First-principles data

* GaMe3 adsorbed on β-Si3N4(0001) with 6.0 OH and 6.0 NH per nm², molecular adsorbate, areal density 0.67 nm⁻²: r2SCAN+rVV10 (remark: the surface is metastable, as it has a lower form) shortest bond from adsorbate Ga to surface O 2.20 Å, largest change in Ga-C bond length on adsorption 0.025 Å
* GaEt3 adsorbed on Si(100)-(2×1), with one OH and one H on each dimer, and every OH on the same side of the row, coverage 0.85 per nm², intact: r2SCAN+rVV10 shortest bond from adsorbate Ga to surface O 2.16 Å, largest change in Ga-C bond length on adsorption 0.028 Å
* Ga(NMe2)3 adsorbed on α-cristobalite SiO2(101) with 4.9 single silanols per nm², molecular adsorbate, areal density 0.61 nm⁻²: r2SCAN+rVV10 (remark: at best metastable, as a reacted form is lower in r2SCAN+rVV10) shortest bond from adsorbate Ga to surface O 2.08 Å, shortest hydrogen bond (O-H···N, from the surface's H to the acceptor) 1.53 Å, largest change in Ga-N bond length on adsorption 0.083 Å, largest change in C-N bond length on adsorption 0.027 Å